Calculated properties

NaCa2TaO5 (space group Immm) / r2SCAN+D3(BJ)-ATM (remark: without LO-TO splitting) / ω_max(Γ) 762 cm-1
WPt (space group Pmma, orthorhombic) / HSE (remark: without LO-TO splitting) / ω_max(Γ) 192 cm-1
Ta2VAlN2 (space group P4/nmm) / PET-MAD-S 1.6 (machine-learned potential) (remark: without LO-TO splitting) / ω_max(Γ) 572 cm-1
InGaAlSb3 (space group Pmm2, orthorhombic) / PET-OMat-S (machine-learned potential) (remark: without LO-TO splitting) / ω_max(Γ) 304 cm-1
Cd4SnS5 (space group I4/mmm), at 0.5 GPa / PET-OMAD-S (machine-learned potential) (remark: without LO-TO splitting) / ω_max(Γ) 266 cm-1
Mg2Zn3Te5 (space group I-4m2), +1.5% uniaxial strain along [110], other dimensions held / r²SCAN (remark: without LO-TO splitting) / ω_max(Γ) 298 cm-1
LaSc2O4I (space group P4/mmm, tetragonal) / GGA-PBEsol (remark: without LO-TO splitting) / ω_max(Γ) 545 cm-1
NiAg3 (space group Pmmm, orthorhombic) / MACE-MPA-0 (machine-learned potential) (remark: doubtful: it relaxed to a cell whose proportions differ from the given one's by over 8%; without LO-TO splitting) / ω_max(Γ) 169 cm-1